{"compound": "orthorhombic Ta₄Pd", "space_group": "Fmmm, No. 69", "method": "EAM (force field)", "remark": "doubtful: it relaxed to a cell whose proportions differ from the given one's by over 8%; without LO-TO splitting", "highest phonon wavenumber at q = 0 (without LO–TO splitting) [cm^-1]": 166}
{"compound": "tetragonal CrPt₂Cd", "space_group": "P4/mmm, No. 123", "method": "HSE", "formation energy per atom [eV atom⁻¹]": -0.45}
{"compound": "LaTlSeTe", "space_group": "P-6m2", "system": "-1.6% biaxial strain in the (0001) plane", "method": "PET-MAD-S 1.6 (machine-learned potential)", "strain energy [meV/atom]": 3.443, "average of the two in-plane principal stresses (tension taken as positive) [GPa]": -0.978}
{"compound": "orthorhombic Ni₄AgGa", "space_group": "Cmmm, No. 65", "method": "HSE", "K0 [GPa]": 171}
{"compound": "Ni6HfGe4", "space_group": "P-6m2", "method": "r²SCAN", "atomic volume [Å3/atom]": 13.0}
{"compound": "Sn4GeTe5", "space_group": "I4/mmm", "system": "-1.5% uniaxial strain along [001]", "method": "r²SCAN", "atomic volume [Å3/atom]": 30.8}
{"compound": "tetragonal Dy₄SiSe₃", "space_group": "I4/mmm, No. 139", "method": "PET-OMat-S (machine-learned potential)", "polycrystalline shear modulus in the Voigt-Reuss-Hill approximation [GPa]": 41.95, "aggregate Young's modulus Y (VRH) [GPa]": 105.9, "second-order elastic constant C11 [GPa]": 191.3, "second-order elastic constant C12 [GPa]": 19.00, "second-order elastic constant C13 [GPa]": 19.50, "second-order elastic constant C33 [GPa]": 171.0}
{"compound": "orthorhombic Rb₂ZnPo₂", "space_group": "Ibam, No. 72", "method": "GGA-PBEsol", "formation energy per atom [eV atom⁻¹]": -0.68}
{"compound": "hexagonal ZrCo₆P₄", "space_group": "P-6m2, No. 187", "method": "TASK", "density of electronic states g(E) within roughly 0.4 eV on either side of the Fermi level [states/eV per atom]": 0.607}
{"compound": "monoclinic Cd₆SnS₃Se₄", "space_group": "Cm, No. 8", "method": "TM", "density of electronic states g(E) within roughly 0.4 eV on either side of the Fermi level [states/eV per atom]": 0.063}
{"compound": "orthorhombic HfCoGe", "space_group": "Pnma, No. 62", "system": "+0.5% axial strain in the [010] direction", "method": "BEEF-vdW", "density of electronic states g(E) within roughly 0.4 eV on either side of the Fermi level [states/eV per atom]": 0.738, "strain energy [meV/atom]": 0.207, "longitudinal stress in uniaxial tension (+) or compression (−) [GPa]": 0.801}
{"compound": "Ti2Se3", "space_group": "R-3m", "system": "+1% uniaxial strain along [11-20]", "method": "HSE", "calculated band gap [eV]": 0.00}